DFT results

r2SCAN meta-GGA gives Ni2PdZn3 in P4/mmm, No. 123 a shortest Ni–Zn bond length of 2.48 Å and a shortest Pd–Zn bond length of 2.64 Å. r2SCAN meta-GGA gives InLaZn in P6_3/mmc, No. 194 a shortest La–Zn bond length of 2.98 Å and a shortest In–In bond length of 3.28 Å. r2SCAN meta-GGA predicts that Sr2Al2Si3 in C2/m has a shortest Si–Si bond length of 2.31 Å, a shortest Al–Si bond length of 2.52 Å and a shortest Sr–Si bond length of 3.12 Å. r²SCAN+rVV10 predicts that C6H11NO4 in C2, No. 5 has a shortest H–N bond length of 1.03 Å, a shortest C–H bond length of 1.08 Å and a shortest C–O bond length of 1.21 Å. r2SCAN meta-GGA gives HfMgNSc2 in P4/mmm, No. 123 a shortest Hf–N bond length of 2.23 Å, a shortest Sc–N bond length of 2.25 Å and a shortest Sc–Mg bond length of 3.16 Å. r2SCAN meta-GGA gives BiSnZr6 in Pm-3, No. 200 a shortest Zr–Zr bond length of 2.80 Å, a shortest Zr–Sn bond length of 3.16 Å and a shortest Zr–Bi bond length of 3.17 Å. r2SCAN meta-GGA predicts that Sc4RhAl12 in Im-3m has a shortest Rh–Al bond length of 2.39 Å, a shortest Al–Al bond length of 2.75 Å and a shortest Sc–Al bond length of 2.95 Å. r2SCAN meta-GGA predicts that Au6Ba12Sb in Im-3, No. 204 has a shortest Au–Au bond length of 2.94 Å, a shortest Ba–Au bond length of 3.20 Å and a shortest Ba–Sb bond length of 4.08 Å. r2SCAN meta-GGA gives AgBiO3 in C2/m a shortest Bi–O bond length of 2.12 Å and a shortest Ag–O bond length of 2.28 Å. r²SCAN+rVV10 gives Br6Na2Th in Pnnm, No. 58 a shortest Th–Br bond length of 2.84 Å and a shortest Na–Br bond length of 2.91 Å. r2SCAN meta-GGA gives Pd9ScZr2 in P4/mmm, No. 123 a shortest Zr–Pd bond length of 2.79 Å, a shortest Pd–Pd bond length of 2.81 Å and a shortest Sc–Pd bond length of 2.82 Å. r2SCAN meta-GGA predicts that InMo6Se8 Chevrel phase has a shortest Mo–Se bond length of 2.51 Å and a shortest In–Se bond length of 2.95 Å. r²SCAN+U predicts that CrMg2O6W in P2_1/c, No. 14 has a shortest W–O bond length of 1.93 Å, a shortest Cr–O bond length of 1.98 Å and a shortest Mg–O bond length of 2.03 Å. r²SCAN+U predicts that CaMnO2 in P2_1/m, No. 11 has a shortest Mn–O bond length of 2.15 Å and a shortest Ca–O bond length of 2.29 Å. r2SCAN meta-GGA gives In3IrSc4 in P4/mmm, No. 123 a shortest Sc–Ir bond length of 2.78 Å and a shortest Sc–In bond length of 3.12 Å. r²SCAN+rVV10 predicts that Ca2ScHfBi4 in P2/m has a shortest Hf–Bi bond length of 2.98 Å, a shortest Sc–Bi bond length of 3.00 Å and a shortest Ca–Bi bond length of 3.19 Å. r2SCAN meta-GGA predicts that Ca5PtAg2 in Pbam has a shortest Ca–Pt bond length of 2.82 Å and a shortest Ca–Ag bond length of 3.15 Å. r²SCAN+rVV10 predicts that SrTeCl6 in R-3 has a shortest Te–Cl bond length of 2.55 Å and a shortest Sr–Cl bond length of 2.91 Å. r²SCAN+rVV10 predicts that FeLa2Si in R3m, No. 160 has a shortest Fe–Si bond length of 2.38 Å, a shortest La–Fe bond length of 3.10 Å and a shortest La–Si bond length of 3.10 Å. r2SCAN meta-GGA gives Rh3SiV2 in Cmmm, No. 65 a shortest Rh–Si bond length of 2.49 Å and a shortest V–Rh bond length of 2.53 Å. r²SCAN+rVV10 gives C6H9Cl3O3 in P2_1, No. 4 a shortest H–O bond length of 0.98 Å, a shortest C–H bond length of 1.09 Å, a shortest C–O bond length of 1.21 Å, a shortest C–C bond length of 1.51 Å and a shortest C–Cl bond length of 1.77 Å. r²SCAN+U predicts that langbeinite-type Cs2Mo3Ni2O12 has a shortest Mo–O bond length of 1.76 Å, a shortest Ni–O bond length of 2.05 Å and a shortest Cs–O bond length of 3.12 Å. r²SCAN+rVV10 predicts that Cl6IrLiRb in P312, No. 149 has a shortest Ir–Cl bond length of 2.33 Å, a shortest Li–Cl bond length of 2.51 Å and a shortest Rb–Cl bond length of 3.23 Å. r²SCAN+rVV10 predicts that KSrP in Pnma has a shortest Sr–P bond length of 3.06 Å and a shortest K–P bond length of 3.28 Å.